Calculated properties

crystal	space group	case	functional	remark	m_h* (harmonic average over directions) [mₑ]
C₅FeO₅	C2/c	at 0.5 GPa	rVV10	doubtful	5.545